Nb2Fe in P-3m1
functional: r2SCAN
net moment: 0.0 μB/atom

BaSr5TiRu3SbO18 in R3
functional: r2SCAN
net moment: 0.0 μB/atom

CuBi3 in P21/c
functional: r2SCAN+rVV10
net moment: 0.0 μB/atom

MgZrTe3 in Fddd
functional: r2SCAN+rVV10
net moment: 0.0 μB/atom

CoAlB in C2/m
functional: r2SCAN
net moment: 0.0 μB/atom

Zr2CrB2 in P4/mbm
functional: r2SCAN
net moment: 0.0 μB/atom

Cd2Ga3P3Se2 in P-42m
functional: r2SCAN+rVV10
net moment: 0.0 μB/atom

Mg3B2N4 in R-3m
functional: r2SCAN
net moment: 0.0 μB/atom

LaCuSiTe4 in I222
functional: r2SCAN+rVV10
net moment: 0.0 μB/atom

Cu3MgGe4O12 in Pmma
functional: r2SCAN+U
net moment: 0.0 μB/atom

Zn4SiN4 in P21/m
functional: r2SCAN
net moment: 0.0 μB/atom

Rh2Si2Se in P21/m
functional: r2SCAN+rVV10
net moment: 0.0 μB/atom

Sc3Co8Ni12P6 in Fm-3m
functional: r2SCAN
net moment: 0.2 μB/atom

HfW2O6 in P21/c
functional: r2SCAN
net moment: 0.0 μB/atom

WNF in P21/c
functional: r2SCAN+rVV10
net moment: 0.0 μB/atom

V4MnFe3 in Im-3m
functional: r2SCAN
net moment: 0.3 μB/atom

ScZrNi2Si2 in P-6m2
functional: r2SCAN
net moment: 0.0 μB/atom

VPt2Al3 in Pmma
functional: r2SCAN
net moment: 0.0 μB/atom

TiMn2SiC2 in P63/mmc
functional: r2SCAN
net moment: 0.0 μB/atom

Cs3MgInSn3 in P212121
functional: r2SCAN
net moment: 0.0 μB/atom

Ti3WN6 in Cm
functional: r2SCAN
net moment: 0.0 μB/atom

Ag2ZnSnS3 in Cm
functional: r2SCAN+rVV10
net moment: 0.0 μB/atom

Ba3Mg2In3 in Cmcm
functional: r2SCAN
remark: the magnetic order is undecided
net moment: 0.1 μB/atom

LiTl2CuSiTe4 in P1
functional: r2SCAN+rVV10
net moment: 0.0 μB/atom